formula, symmetry, case, method, remark, result
Ba2Ta2O7, "Cmcm, orthorhombic", temperature: 1600, "PET-MAD corrected by r²SCAN, by classical dynamics at 300 K", -, linear thermal expansivity at room temperature by molecular dynamics using an interatomic potential corrected by density functional theory 11.8 ppm/°C
BaPtAs2, "Cmcm, orthorhombic", (0 0 1) surface plane, r²SCAN+rVV10, -, work function φ 3.50 eV
Zr2MoIn, "Fm-3m, cubic", (1 1 0) surface plane, r2SCAN, -, surface formation energy 1.77 J/m2
NiV2Te2O10, "P-1, triclinic", -, PBEsol+DMFT at 600 K, -, magnetic-ion PDOS normalized to the total DOS at the poorer DMFT gap edge (0 when the gap is absent or determined by a wide band) 1 %
InGaAsP, "R3m, rhombohedral", -, r2SCAN, -, volume per atom 24.3 Å³/atom
Cu2B2Se3S, C2, -, HSE06, -, calculated minimum direct band gap 2.36 eV; density 5.34 g/cc; formation energy ΔE_cp relative to the most competing phases 6 meV/atom
BaBe(PO4)F, "Cc, monoclinic", -, r2SCAN, -, calculated E_gap 7.08 eV
Mg7Hf(BO3)6, "R-3, rhombohedral", compare: mixture, BEEF-vdW, -, BEEF-vdW formation energy -2.706 eV/atom; standard deviation σ_BEEF of the formation energy E_f 0.287 eV/atom; uncertainty in the energy above the competing-phase mixture 7 meV/atom; ensemble probability of stability against decomposition into its competing phases 0.00 %
Ti2Mn4Al3, "P-3m1, trigonal", -, r2SCAN, -, bulk modulus B_0 91 GPa
CaAg2SnS4, "P-42m, tetragonal", -, AFQMC on cohesion (against r²SCAN), -, cohesive energy correction ΔE_coh from AFQMC 0.01 eV/atom
ScHfSi2, "Amm2, orthorhombic", -, r2SCAN, -, density 6.68 g/cc; formation energy ΔE_cp relative to the most competing phases 16 meV/atom; energy of cohesion 5.78 eV/atom; N(E_F) 0.37 per eV per atom
Mn2FeTaO6, Pc, -, r2SCAN, the magnetic order is undecided, "maximum magnetic moment on an individual atom 4.10 μ_B; J_s 0.00 T; lowest energy among non-FM spin configurations, referenced to FM -85.9 meV per magnetic atom"